First-principles data

Formula, Space group, System, Theory, Remark, Result
intermetallic PtNi2CuCo4, No. 99, -, EAM (force field), -, elastic stiffness c44 100.3 GPa; Hill-averaged Poisson ratio 0.340; polycrystalline longitudinal sound velocity 4.820 km/s; polycrystalline transverse sound velocity 2.376 km/s; ΘD (elastic) 351.1 K
C6H4ClNO, No. 4, at a pressure of 1 GPa, r2SCAN+D3(BJ), doubtful, electron effective mass 5.24 m0
SbS2, C2/m, -, DFT (LDA), -, calculated electronic band gap 0.91 eV
TiMnCoSn, F-43m, -, RPA@r2SCAN, -, E_f -0.28 eV/atom